Simulation summary

* AlN(10-10) with one NH2 on each surface Al atom and one H on each surface N atom, Al atom (in CH3AlCl; bonded to C and Cl, and to 2 N of the surface) of the adsorbed product of the step N-H* + AlMe2Cl → N-AlMeCl* + CH4, coverage 1.08 per nm²: r²SCAN ΔSCF on r²SCAN+rVV10 geometries (remark: its lab check passed, but had no case like this; its calibration, in a metal, may not carry over; the product may have lower forms) Al 2p3/2 BE (vs. E_vac of the adsorbate-free surface, one-point calibration to experiment) 78.03 eV
* clean α-Al2O3(0001), surface Al atom (bonded to 5 O; 1.1 Å below the adsorbate-free surface's top heavy atom; one of 2 alike) beside reacted NF3 (split into NO (with O from the slab, with no bond to the surface) and 3 × F (on Al)), coverage 0.73 per nm²: r²SCAN ΔSCF on r²SCAN+rVV10 geometries (remark: its lab check passed, but had no case like this; its calibration, in a metal, may not carry over; other products may be lower) Al 2p3/2 BE (vs. E_vac of the adsorbate-free surface, one-point calibration to experiment) 78.79 eV